Simulation summary

Crystal	Symmetry	Functional	B_0 [GPa]
Al4B2As3Sb3	P3m1	PBEsol	65
orthorhombic MoTa8W3	No. 71	EAM (force field)	222